First-principles data

crystal, case, functional, remark, result
"F-adsorbed W(100) (θ = 10.0 F/nm², initially adsorbate-free surface)", in-plane supercell area: 0.80 nm2, r2SCAN+rVV10, r2SCAN+rVV10's magnetism here may be an artefact, mean Bader charge (added F bonded to 1 W) -0.61 e; mean F-W bond length (added F bonded to 1 W) 1.850 Å
H/InP(110) with 10.9 H atoms nm⁻² adsorbed on the originally clean surface, in-plane supercell area: 1.47 nm2, r2SCAN+rVV10, "a rebuilt layer, which a real surface needn't reach", mean Bader charge (added H bonded to 1 P) -0.49 e; mean H-P bond length (added H bonded to 1 P) 1.415 Å
"clean (2×2) adatom-reconstructed Si(111) surface, with rest atoms, after uptake of 2.6 Br atoms/nm²", in-plane supercell area: 1.53 nm2, r2SCAN+rVV10, -, mean Bader charge (added Br bonded to 1 Si) -0.69 e; mean Br-Si bond length (added Br bonded to 1 Si) 2.248 Å
initially bare Si0.5Ge0.5(100)-p(2×2) with buckled dimers after adsorption of 4.9 H per nm², in-plane supercell area: 1.23 nm2, r2SCAN+rVV10, one random arrangement of the alloy, mean Bader charge (added H bonded to 1 Si) -0.67 e; mean H-Si bond length (added H bonded to 1 Si) 1.493 Å
"H-adsorbed Au(100) (θ = 23.8 H/nm², initially adsorbate-free surface)", in-plane supercell area: 1.34 nm2, r2SCAN+rVV10, "a rebuilt layer, which a real surface needn't reach", mean Bader charge (added H bonded to 2 Au) -0.05 e; mean H-Au bond length (added H bonded to 2 Au) 1.756 Å
"F-adsorbed Cu(100) (θ = 11.8 F/nm², initially adsorbate-free surface)", in-plane supercell area: 1.01 nm2, r2SCAN+rVV10, "a rebuilt layer, which a real surface needn't reach", mean Bader charge (added F bonded to 4 Cu) -0.70 e; mean F-Cu bond length (added F bonded to 4 Cu) 2.162 Å
H/NbN(100) with 20.6 H atoms nm⁻² adsorbed on the originally clean surface, in-plane supercell area: 0.78 nm2, r2SCAN+rVV10, "a rebuilt layer, which a real surface needn't reach", mean Bader charge (added H bonded to 1 N) 0.40 e; mean H-N bond length (added H bonded to 1 N) 1.020 Å
"restructured, hydroxylated h-La2O3(0001) surface bearing OH, after OH-to-Br exchange at 10.0 sites per nm²", in-plane supercell area: 1.20 nm2, r2SCAN+rVV10, "a rebuilt layer, which a real surface needn't reach", mean Bader charge (added Br bonded to 3 La) -0.76 e; mean Br-La bond length (added Br bonded to 3 La) 3.218 Å
"F-adsorbed Rh(111) (θ = 16.1 F/nm², initially adsorbate-free surface)", in-plane supercell area: 0.75 nm2, r2SCAN+rVV10, "a rebuilt layer, which a real surface needn't reach; r2SCAN+rVV10's magnetism here may be an artefact", mean Bader charge (added F bonded to 2 Rh) -0.57 e; mean F-Rh bond length (added F bonded to 2 Rh) 2.037 Å
"TiO2-terminated (001) face of tetragonal SrTiO3, bare to begin with, after each of 2.5 O per nm² is replaced by 2 Br", in-plane supercell area: 1.21 nm2, r2SCAN+rVV10, "a rebuilt layer, which a real surface needn't reach", mean Bader charge (added Br bonded to 2 Ti) -0.60 e; mean Br-Ti bond length (added Br bonded to 2 Ti) 2.634 Å
"HCl-modified AlN(0001) (6.0 HCl adsorbed per nm², top Al initially 75% NH2-capped and 25% NH3-capped)", in-plane supercell area: 1.00 nm2, r2SCAN+rVV10, the polar slab has an unscreened field, mean Bader charge (added Cl bonded to 1 Al) -0.82 e; mean Cl-Al bond length (added Cl bonded to 1 Al) 2.188 Å
Ge(100)(2×1)-H (one H atop each dimer atom) with 6.3 Cl per nm² substituted for H, in-plane supercell area: 1.28 nm2, r2SCAN+rVV10, -, mean Bader charge (added Cl bonded to 1 Ge) -0.51 e; mean Cl-Ge bond length (added Cl bonded to 1 Ge) 2.150 Å
"initially bare diamond(100), with symmetric dimers (2×1), after adsorbing 7.9 Cl per nm²", 1.01 nm² cell, r2SCAN+rVV10, r2SCAN+rVV10's magnetism here may be an artefact, mean Bader charge (added Cl bonded to 1 C) -0.21 e; mean Cl-C bond length (added Cl bonded to 1 C) 1.752 Å
"Br-for-NH2 exchanged GaN(10-10) at 1.0 per nm², with one NH2 on each top Ga and one H on each top N before the exchange", in-plane supercell area: 0.99 nm2, r2SCAN+rVV10, -, mean Bader charge (added Br bonded to 1 Ga) -0.60 e; mean Br-Ga bond length (added Br bonded to 1 Ga) 2.379 Å
rearranged OH-terminated amorphous Ta2O5 after adsorption of 6.3 HCl/nm², in-plane supercell area: 1.27 nm2, r2SCAN+rVV10, "a rebuilt layer, which a real surface needn't reach; one patch of a glass that a learned potential made; the starting surface has a lower form", mean Bader charge (added Cl bonded to 1 Ta) -0.64 e; mean Cl-Ta bond length (added Cl bonded to 1 Ta) 2.429 Å